Within rev-vdW-DF2, SiHBr3(ads) → SiBr3(ads) + H(ads) on clean Si-terminated ZrSi2(021), axes c < a < b is found to have a stretched Si-H bond length in the TS geometry (bond breaking) of 1.58 Å, an imaginary frequency of the transition state (magnitude, rigid slab) of 128 1/cm, a net Bader charge on the adsorbate in the activated complex of -0.22 e and an E_ZPE(TS) − E_ZPE(IS) of -0.03 eV.
SiH3Br* → SiH2Br* + H* on the Si/Ti-terminated C54-TiSi2(131) surface (lattice parameters a < b < c) was studied in rev-vdW-DF2 (remark: it probably has a faster way to split), where its stretched Si-H bond length in the TS geometry (bond breaking) equals 1.92 Å, its imaginary frequency of the transition state (magnitude, rigid slab) equals 170 1/cm, its net Bader charge on the adsorbate in the activated complex equals -0.84 e and its E_ZPE(TS) − E_ZPE(IS) equals -0.07 eV.
Within rev-vdW-DF2, the reaction Si3H8* → SiH3SiH2SiH2* + H* on Ni/Si-terminated NiSi(111) precovered with 1.3 iPr-amd per nm² (1.54 nm² cell, iPr-amd: N,N'-diisopropylacetamidinate) (remark: getting through the layer probably has a higher barrier) is found to have a stretched Si-H bond length in the TS geometry (bond breaking) of 1.94 Å, an imaginary frequency of the transition state (magnitude, rigid slab) of 496 1/cm, a net Bader charge on the adsorbate in the activated complex of -0.29 e and an E_ZPE(TS) − E_ZPE(IS) of -0.09 eV.
SiH4* + F* → SiH3* + HF* on Ti5Si3(0001) (Si/Ti termination) was studied in rev-vdW-DF2 (remark: the program warned about an electronic state; a lower path, on which other bonds change too, may exist; a much lower path may exist), where its stretched Si-H bond length in the TS geometry (bond breaking) equals 1.89 Å, its H-F separation at the saddle point for the nascent bond equals 1.13 Å, its imaginary frequency of the transition state (magnitude, rigid slab) equals 782 1/cm, its net Bader charge on the adsorbate in the activated complex equals -1.14 e and its E_ZPE(TS) − E_ZPE(IS) equals -0.08 eV.
the surface reaction SiHCH3(a) → SiCH3(a) + H(a) on the Si termination of HfSi(210) (unit cell axes b < c < a) was studied in rev-vdW-DF2, where its stretched Si-H bond length in the TS geometry (bond breaking) equals 2.17 Å, its imaginary frequency of the transition state (magnitude, rigid slab) equals 402 1/cm, its net Bader charge on the adsorbate in the activated complex equals -0.65 e and its E_ZPE(TS) − E_ZPE(IS) equals -0.10 eV.
the reaction Si3H8* + Cl* → SiH3SiH2SiH2* + HCl* on Si-terminated tetragonal WSi2(112) precovered with 8.0 Cl per nm² (simulation cell of 1.24 nm² in the surface plane) was studied in rev-vdW-DF2 (remark: the layer has a lower arrangement that the search missed; the barrier may be too high, as the path starts above the reactants' lowest state; the surface itself rearranges; the layer rearranges into a higher form than its reference, and a lower one may exist; may include a further rebuilding of the surface), where its stretched Si-H bond length in the TS geometry (bond breaking) equals 1.80 Å, its H-Cl separation at the saddle point for the nascent bond equals 1.66 Å, its imaginary frequency of the transition state (magnitude, rigid slab) equals 774 1/cm, its net Bader charge on the adsorbate in the activated complex equals -0.20 e and its E_ZPE(TS) − E_ZPE(IS) equals -0.10 eV.
the reaction SiH3N(CH3)2* → SiH2N(CH3)2* + H* on Si-terminated IrSi(011) (axes b < a < c) precovered with 3.8 PF3 per nm² (simulation cell of 1.57 nm² in the surface plane) was studied in rev-vdW-DF2 (remark: the layer rearranges into a higher form than its reference, and a lower one may exist), where its stretched Si-H bond length in the TS geometry (bond breaking) equals 1.59 Å, its imaginary frequency of the transition state (magnitude, rigid slab) equals 155 1/cm, its net Bader charge on the adsorbate in the activated complex equals -0.02 e and its E_ZPE(TS) − E_ZPE(IS) equals -0.06 eV.
the reaction Si2H6* + F* → SiH3SiH2* + HF* on Si-terminated Mo3Si(110) precovered with 14.8 F per nm² (1.35 nm² cell) was studied in rev-vdW-DF2 (remark: the layer has a lower arrangement that the search missed; the barrier may be too high, as the path starts above the reactants' lowest state; the surface itself rearranges; the layer rearranges into a higher form than its reference, and a lower one may exist; may include a further rebuilding of the surface), where its stretched Si-H bond length in the TS geometry (bond breaking) equals 2.22 Å, its H-F separation at the saddle point for the nascent bond equals 1.11 Å, its imaginary frequency of the transition state (magnitude, rigid slab) equals 622 1/cm, its net Bader charge on the adsorbate in the activated complex equals -0.28 e and its E_ZPE(TS) − E_ZPE(IS) equals -0.06 eV.